Calculated properties

O9 Rh1 V3 (space group C2/c, #15), electrons by r2SCAN+SOC (remark: The undoped crystal's own electrons and holes change the coefficient by 10 μV/K or more up to 10¹⁹ per cm³ at 900 K, and the second set's often at heavier doping and lower temperature too. Those values hang on the gap, and on giving electrons and holes the same relaxation time. r2SCAN usually makes a gap too narrow. HSE06 gives these bands a gap of 2.19 eV) → highest power factor over relaxation time (with a coefficient of at least 100 microvolt per K, 300 K) 7.4 ×10¹⁰ W/(m K² s)
K1 P2 S6 Sb1 (space group P21, #4), holes by HSE06+SOC → Seebeck coefficient at 300 K (doping 1e+18 per cm³) 577 μV/K, Seebeck coefficient at 300 K (doping 1e+19 per cm³) 381 μV/K, Seebeck coefficient at 300 K (doping 1e+20 per cm³) 203 μV/K, Seebeck coefficient at 300 K (doping 1e+21 per cm³) 101 μV/K
GdLuO3 (space group Pnma) by HSE06 → electronic permittivity 4.02, refractive index 2.01, birefringence 0.056, reflectance below the gap 0.112, electronic polarisability 8.23 Å³ per formula unit
Mn1 O1 Se6 Y4 (space group P63mc, #186) by r2SCAN → rms displacement along one axis at 0 K (Y) 0.045 Å, rms displacement along one axis at 0 K (Mn) 0.051 Å, rms displacement along one axis at 0 K (O) 0.056 Å, rms displacement along one axis at 0 K (Se) 0.044 Å
UVSe3 (space group Pnma) by r2SCAN → rms displacement along one axis at 0 K (U) 0.033 Å, rms displacement along one axis at 0 K (V) 0.046 Å, rms displacement along one axis at 0 K (Se) 0.042 Å
Ti2Si (space group P-62m) by r2SCAN → mean on site force constant (Ti) 175 N/m, mean on site force constant (Si) 184 N/m
N1 O1 S2 Y3 (space group C2/m, #12) by r2SCAN → highest phonon frequency 690 cm-1, highest longitudinal phonon frequency at gamma 689 cm-1, mean phonon frequency 269 cm-1, Debye temperature of the mean phonon frequency 516 K, widest phonon gap 60 cm-1, zero point energy 50.0 meV/atom
InSbS (space group Cm) by r2SCAN+rVV10 and r2SCAN (remark: signs depend on the cell's orientation) → piezoelectric strain coefficient (d31) 6.1 pC/N, piezoelectric strain coefficient (d32) 0.2 pC/N, piezoelectric strain coefficient (d33) -23.9 pC/N, piezoelectric strain coefficient (d35) -11.4 pC/N
Si2Te (space group Cmcm) by HSE06+SOC → undoped conductivity over relaxation time (300 K) 0.81 ×10¹⁸ per Ω m s, undoped conductivity over relaxation time (600 K) 3.2 ×10¹⁸ per Ω m s, undoped conductivity over relaxation time (900 K) 6.4 ×10¹⁸ per Ω m s
Ce3MgAlS7 (space group P63) by r2SCAN → formation energy -2.08 eV per atom
Ca1 La4 O13 Si3 (space group P63, #173), at 300 K by r2SCAN → cubic forces at classical thermal displacements percent of harmonic 14, four phonon percent of heat carrying phonons scattering 18, tunnelling percent of conductivity 29
ordered SnTe0.2S0.8 (space group C2/m, #12), holes by HSE06+SOC → Seebeck coefficient at 900 K (doping 1e+18 per cm³) 16 μV/K, Seebeck coefficient at 900 K (doping 1e+19 per cm³) 49 μV/K, Seebeck coefficient at 900 K (doping 1e+20 per cm³) 121 μV/K
F2 La1 S2 Y1 (space group P4mm, #99) by r2SCAN (remark: without LO-TO splitting) → highest zone-center phonon 352 cm⁻¹
ullmannite-type PdSbSe by r2SCAN → mean phonon frequency (Pd) 135 cm-1, mean phonon frequency (Sb) 128 cm-1, mean phonon frequency (Se) 142 cm-1
In2 P4 Sr3 (space group Pnnm, #58) by r2SCAN and r2SCAN+rVV10 → electronic permittivity 8.45, ionic permittivity 7.20, refractive index 2.91, birefringence 0.180, reflectance below the gap 0.238, electronic polarisability 40.8 Å³ per formula unit
VO2(B) (space group C2/m), O 1s core level by r2SCAN+U → binding energy from the Fermi level 529.19 eV